First-principles data

Task: estimate the ωB97M-V/C-PCM//B3LYP-D4 result for the aqueous cleavage of the Si-N bond of SiH(OH)2-NHSiH3 (a cluster model of silicon nitride) by F⁻ (3 further explicit waters, etchant at 1 mol/L, associative path) (remark: this method missed its lab check; the change with temperature is unreliable; ωB97M-V's Si-N barriers are far below those from measured etch rates).
Answer: log₁₀(k_TST/s⁻¹) per bond (80 °C, [etchant] = 1 M) 2.3